Computed values

When Mg6ZnO7 (I4/mmm, #139) ((110)-plane biaxial strain: +2.4%) is calculated with GGA-PBEsol, the V/N is 9.7 A^3/atom.

We ran HSE on La2ScInO6 (R-3, #148) and found that its V/N is 13.6 A^3/atom.

When ordered Sn1.5Ge1.5Pb2 (R3m, #160) is calculated with HSE, the V/N is 33.7 A^3/atom.

When Cs2PbCl2At2 (I4/mmm) (at 6 GPa) is calculated with PET-MAD-S 1.6 (machine-learned potential), the V/N is 36.3 A^3/atom.

When B3N2P (I-4m2, #119) (3 GPa) is calculated with r²SCAN, the V/N is 7.6 A^3/atom.

When Ti6CSb (R-3) is calculated with r²SCAN+rVV10, the V/N is 16.2 A^3/atom.

When Cd3SnSe4 (I-42m, #121) is calculated with r²SCAN, the V/N is 31.0 A^3/atom.

When Al3As2Sb (I-4m2, #119) (6 GPa) is calculated with r²SCAN, the V/N is 23.2 A^3/atom.